Calculated properties

## gaseous trifluoroacetylacetone (enol) (Htfac), C atom (bonded to O and 2 C; C-O 1.31 Å, C-C 1.38 to 1.48 Å), isolated-molecule calculation
PBEsol ΔSCF on r2SCAN+rVV10 geometries results
C 1s binding energy (referenced to the vacuum level, calibrated to one measured line): 293.62 eV
C 1s CLS relative to C coordinated to 4 H in an isolated CH$_{4}$ molecule: 2.78 eV

## α-cristobalite SiO2(101) with 2.4 OSiMe3 and 2.4 OH per nm², surface C atom (bonded to 3 H, and to O of the adsorbate; 1.2 Å below the adsorbate-free surface's top heavy atom) beside reacted H2O2 (split into CH4O (with CH3 from the slab, with no bond to the surface) and OH (on Si)), coverage 0.61 per nm²
PBEsol ΔSCF on r2SCAN+rVV10 geometries results
remark: its lab check passed, but had no case like this; one of several forms of this termination; other products may be lower
C 1s BE (vs. E$_{vac}$ of the adsorbate-free surface, one-point calibration to experiment): 290.81 eV

## Ru(0001) (clean surface), C atom (in C2H5Ga; bonded to 3 H and C) of reacted GaEt3 (split into C2H5Ga (on Ru) and 2 × C2H5 (on Ru)), adsorbate coverage of 0.99 per nm²
RPBE ΔSCF on r2SCAN+rVV10 geometries results
remark: its lab check passed, but had no case like this; other products may be lower; the hole is probably overscreened in this small cell; a charge-transfer final state, so the main line may lie higher
C 1s core-level binding energy (CLBE, Fermi-level reference, aligned to one measured peak): 284.80 eV

## Rh(111) (clean surface), C atom (in C4H12N2Si; bonded to 3 H and N; one of 4 alike) of reacted SiH2(NMe2)2 (split into C4H12N2Si (on Rh) and 2 × H (on Rh)), adsorbate coverage of 1.01 per nm²
RPBE ΔSCF on r2SCAN+rVV10 geometries results
remark: its lab check passed, but had no case like this; other products may be lower; the hole is probably overscreened in this small cell; a charge-transfer final state, so the main line may lie higher
C 1s core-level binding energy (CLBE, Fermi-level reference, aligned to one measured peak): 286.15 eV

## surface-hydroxylated m-ZrO$_{2}$($\bar{1}$11) (4.5 OH_br/nm²), C atom (in C6H5S; bonded to H and 2 C; one of 5 alike) of reacted PhSH (split into C6H5S (on Zr) and H (on O)), adsorbate coverage of 0.75 per nm²
r2SCAN ΔSCF on r2SCAN+rVV10 geometries results
remark: its lab check passed, but had no case like this; other products may be lower
C 1s BE (vs. E$_{vac}$ of the adsorbate-free surface, one-point calibration to experiment): 288.88 eV

## Mo(110) (clean surface), C atom (bonded to 3 H and Si; one of 3 alike) of intact adsorbed SiMe3(NEt2), adsorbate coverage of 0.89 per nm²
r2SCAN ΔSCF on r2SCAN+rVV10 geometries results
remark: its lab check passed, but had no case like this
C 1s core-level binding energy (CLBE, Fermi-level reference, aligned to one measured peak): 284.29 eV

## bare CoSi2(111), ending in a Si-Co-Si trilayer, C atom (in C2F3O; bonded to O and C, and to Co of the surface) of reacted CF3COOH (split into OH (on Co and Si) and C2F3O (on Co and Si)), coverage 0.91 per nm²
RPBE ΔSCF on r2SCAN+rVV10 geometries results
remark: its lab check passed, but had no case like this; other products may be lower
C 1s core-level binding energy (CLBE, Fermi-level reference, aligned to one measured peak): 284.97 eV

## Co(0001) (clean surface), C atom (in C4H10Al; bonded to 2 H, C and Al; C-C 1.53 Å, C-Al 1.98 Å) of reacted AlEt3 (split into C4H10Al (on Co) and C2H5 (on Co)), adsorbate coverage of 1.19 per nm²
r2SCAN ΔSCF on r2SCAN+rVV10 geometries results
remark: its lab check passed, but had no case like this; other products may be lower; the hole is probably overscreened in this small cell
C 1s core-level binding energy (CLBE, Fermi-level reference, aligned to one measured peak): 283.51 eV

## clean TiN(100) slab, C atom (bonded to 2 H and 2 C; 3.2 Å above the adsorbate-free surface's top heavy atom) of intact adsorbed butanal, adsorbate coverage of 0.86 per nm²
RPBE ΔSCF on r2SCAN+rVV10 geometries results
remark: its lab check passed, but had no case like this; the hole is probably overscreened in this small cell
C 1s core-level binding energy (CLBE, Fermi-level reference, aligned to one measured peak): 285.17 eV

## bare Si(100), with buckled dimers (p(2×2)), C atom (bonded to H, 2 C and Pt) of intact adsorbed Pt(MeCp)Me3, coverage 0.85 per nm²
PBEsol ΔSCF on r2SCAN+rVV10 geometries results
remark: its lab check passed, but had no case like this; partly dissociated, with a bond stretched by over 18%; at best metastable, as a reacted form is lower; less sure, as electrons probably drifted into a level that the hole pulls down
C 1s BE (vs. E$_{vac}$ of the adsorbate-free surface, one-point calibration to experiment): 289.49 eV

## Ir(111) (clean surface), C atom (in CH3; bonded to 3 H, and to Ir of the surface; one of 2 alike) of reacted InMe3 (split into CH3In (on Ir) and 2 × CH3 (on Ir)), adsorbate coverage of 0.98 per nm²
PBEsol ΔSCF on r2SCAN+rVV10 geometries results
remark: its lab check passed, but had no case like this; other products may be lower
C 1s core-level binding energy (CLBE, Fermi-level reference, aligned to one measured peak): 282.84 eV

## bare W(110), C atom (in C2H6Al; bonded to 3 H and Al) of the adsorbed product of the step AlMe3 → AlMe2* + Me*, coverage 0.88 per nm²
RPBE ΔSCF on r2SCAN+rVV10 geometries results
remark: its lab check passed, but had no case like this; the product may have lower forms
C 1s core-level binding energy (CLBE, Fermi-level reference, aligned to one measured peak): 283.36 eV

## monoclinic HfO$_{2}$($\bar{1}$11) hydroxylated to 2.3 bridged and 2.3 terminal OH groups/nm², C atom (in C8H11O2Si; bonded to 2 C and Si) of the adsorbed product of the step O-H* + SiPh(OMe)3 → O-SiPh(OMe)2* + MeOH, adsorbate coverage of 0.76 per nm²
HSE06 ΔSCF on r2SCAN+rVV10 geometries results
remark: its lab check passed, but had no case like this; the product may have lower forms
C 1s BE (vs. E$_{vac}$ of the adsorbate-free surface, one-point calibration to experiment): 288.78 eV

## gaseous triethylindium (InEt3), C atom (bonded to 2 H, C and In; one of 3 alike), isolated-molecule calculation
r2SCAN ΔSCF on r2SCAN+rVV10 geometries results
remark: its lab check passed, but lacked some of these elements
C 1s binding energy (referenced to the vacuum level, calibrated to one measured line): 289.26 eV
C 1s CLS relative to C coordinated to 4 H in an isolated CH$_{4}$ molecule: -1.58 eV
initial-state contribution to the C 1s core-level shift relative to C bonded to 4 H in gas-phase CH$_{4}$: 0.06 eV
screening contribution to the C 1s binding energy shift with respect to C bound to 4 H atoms in gaseous CH$_{4}$: -1.64 eV

## gaseous ethoxytrimethylsilane (SiMe3(OEt)), C atom (bonded to 3 H and Si; one of 3 alike), isolated-molecule calculation
r2SCAN ΔSCF on r2SCAN+rVV10 geometries results
C 1s binding energy (referenced to the vacuum level, calibrated to one measured line): 289.78 eV
C 1s CLS relative to C coordinated to 4 H in an isolated CH$_{4}$ molecule: -1.06 eV
initial-state contribution to the C 1s core-level shift relative to C bonded to 4 H in gas-phase CH$_{4}$: -0.20 eV
screening contribution to the C 1s binding energy shift with respect to C bound to 4 H atoms in gaseous CH$_{4}$: -0.86 eV

## clean a-InGaZnO$_{4}$ slab, C atom (bonded to 2 H, N and C) of intact adsorbed (3-dimethylaminopropyl)dimethylindium, adsorbate coverage of 0.86 per nm²
r2SCAN ΔSCF on r2SCAN+rVV10 geometries results
remark: its lab check passed, but had no case like this; one small patch, and a learned potential made the glass; partly dissociated, with a bond stretched by over 18%; at best metastable, as a reacted form is lower
C 1s BE (vs. E$_{vac}$ of the adsorbate-free surface, one-point calibration to experiment): 292.29 eV

## amorphous Al2O3 with 7.2 OH per nm², C atom (bonded to 3 H and N; one of 4 alike) of intact adsorbed SiH2(NMe2)2, coverage 0.90 per nm²
HSE06 ΔSCF on r2SCAN+rVV10 geometries results
remark: its lab check passed, but had no case like this; one small patch, and a learned potential made the glass; the surface is metastable, as it has a lower form
C 1s BE (vs. E$_{vac}$ of the adsorbate-free surface, one-point calibration to experiment): 291.16 eV

## gaseous bis(ethylcyclopentadienyl)magnesium (Mg(EtCp)2), C atom (bonded to 3 H and C; one of 2 alike), isolated-molecule calculation
HSE06 ΔSCF on r2SCAN+rVV10 geometries results
remark: its lab check passed, but lacked some of these elements
C 1s binding energy (referenced to the vacuum level, calibrated to one measured line): 290.28 eV
C 1s CLS relative to C coordinated to 4 H in an isolated CH$_{4}$ molecule: -0.56 eV

## clean NiAl(110) slab, C atom (bonded to 3 H and C) of intact adsorbed EtOH, adsorbate coverage of 1.08 per nm²
RPBE ΔSCF on r2SCAN+rVV10 geometries results
remark: its lab check passed, but had no case like this; the hole is probably overscreened in this small cell
C 1s core-level binding energy (CLBE, Fermi-level reference, aligned to one measured peak): 285.63 eV

## amorphous Si3N4 with 4.3 NH2 and 4.3 NH per nm², C atom (in C4H8O; bonded to 3 H and C) of reacted butanal (inserted into a surface Si-N bond), coverage 0.86 per nm²
r2SCAN ΔSCF on r2SCAN+rVV10 geometries results
remark: its lab check passed, but had no case like this; one small patch, and a learned potential made the glass; the surface is metastable, as it has a lower form; other products may be lower
C 1s BE (vs. E$_{vac}$ of the adsorbate-free surface, one-point calibration to experiment): 289.56 eV

## pristine NiSi(010) in the Pnma setting with b as the smallest lattice parameter, C atom (bonded to H and 2 C, and to Si of the surface) of intact adsorbed CoCp(CO)2, adsorbate coverage of 0.89 per nm²
RPBE ΔSCF on r2SCAN+rVV10 geometries results
remark: its lab check passed, but had no case like this; the thin slab distorts; the surface is metastable, as it has a lower form; partly dissociated, with a bond stretched by over 18%; a bond of the surface opens
C 1s core-level binding energy (CLBE, Fermi-level reference, aligned to one measured peak): 284.20 eV

## hexagonal La$_{2}$O$_{3}$(0001) hydroxylated to 10.0 OH groups/nm², C atom (in C2H5S; bonded to 3 H and C) of reacted EtSH (split into C2H5S (on La) and H (on O)), adsorbate coverage of 0.83 per nm²
PBEsol ΔSCF on r2SCAN+rVV10 geometries results
remark: its lab check passed, but had no case like this; one of several forms of this termination; the surface is metastable, as it has a lower form; other products may be lower; a little less sure, as it converged slowly
C 1s BE (vs. E$_{vac}$ of the adsorbate-free surface, one-point calibration to experiment): 288.77 eV

## H-terminated Si$_{0.5}$Ge$_{0.5}$(100)-(2×1) (one H per dimer atom), C atom (in C4H12HfO4; bonded to 3 H and O; C-O 1.46 Å) of reacted Hf(OMe)4 (inserted into a surface Ge-Si bond), adsorbate coverage of 0.82 per nm²
r2SCAN ΔSCF on r2SCAN+rVV10 geometries results
remark: its lab check passed, but had no case like this; one random arrangement of the alloy; other products may be lower; less sure, as electrons probably drifted into a level that the hole pulls down
C 1s BE (vs. E$_{vac}$ of the adsorbate-free surface, one-point calibration to experiment): 291.53 eV

## gaseous tetrakis(tert-butoxo)hafnium (Hf(OtBu)4), C atom (bonded to O and 3 C; one of 4 alike), isolated molecule
RPBE ΔSCF on r2SCAN+rVV10 geometries results
remark: its lab check passed, but lacked some of these elements
C 1s binding energy (referenced to the vacuum level, calibrated to one measured line): 291.65 eV
C 1s CLS relative to C coordinated to 4 H in an isolated CH$_{4}$ molecule: 0.81 eV